Computed values

At the vdW-DF-cx level, intermetallic Th7Rh3 [P63mc, #186] shows a net magnetic moment μ of 0.00 μB/atom.

In experiments on K2Zn(CN)4 (Fd-3m), a = 12.54 Å (spinel). According to vdW-DF2, potassium tetracyanozincate [Fd-3m, #227] has a unit-cell parameter a of 12.636 Å.